{"formula": "wurtzite AlN", "sg": "P63mc", "case": "Li on Al's site next to Zn on Al's site, charge 0, spin 3/2, about Cs symmetry, nucleus: Al with 4 N at 1.87 to 1.89 Å, 1.89 Å from the atom with the most spin, mean of 2 alike, the lower in isotropic coupling's size of 2 such", "xc": "HSE06", "remark": "the isotropic part lacks core polarization", "²⁷Al principal hyperfine constant Aii (smallest in magnitude) [MHz]": -8.12, "intermediate-magnitude principal value of the ²⁷Al hyperfine tensor [MHz]": -9.14, "largest-magnitude principal value of the ²⁷Al hyperfine tensor [MHz]": -9.29}